DFT (PBEsol) predicts that cubic platinum(IV) selenide (space group Pa-3) has a bulk modulus B of 130 GPa.
DFT (r2SCAN) predicts that tetragonal Ta3NbSn8 (space group P422) has a bulk modulus B of 108 GPa.
MACE-MPA-0+D3(BJ) (machine-learned potential) predicts that monoclinic ScSb5Se3Te6 (space group Cm) has a bulk modulus B of 31 GPa.
DFT (r2SCAN) predicts that orthorhombic CuAlSeTe (space group I212121) has a bulk modulus B of 62 GPa.
SevenNet-l3i5 (machine-learned potential) gives tetragonal RhNi3 (space group I4/mmm) a bulk modulus B of 227 GPa.
DFT (r2SCAN) gives rhombohedral Ca2BiSbO6 (space group R-3) a bulk modulus B of 131 GPa.
PET-OMAD-S (machine-learned potential) predicts that cubic YPb3 (space group Pm-3m) has a bulk modulus B of 53 GPa.
SevenNet-0 (machine-learned potential) gives orthorhombic Ca2MgS3 (space group Immm) a bulk modulus B of 63 GPa.
DFT (PBEsol) predicts that tetragonal Zn2OSe (space group I-42d) has a bulk modulus B of 96 GPa.
DFT (PBEsol) gives CsSrTeF (space group P4/nmm) a bulk modulus B of 28 GPa.
MACE-MPA-0+D3(BJ) (machine-learned potential) predicts that monoclinic Ca2AlBiO6 (space group P21/c) has a bulk modulus B of 150 GPa.
rVV10 gives monoclinic ZrSnSe4 (space group P21/m) a bulk modulus B of 33 GPa.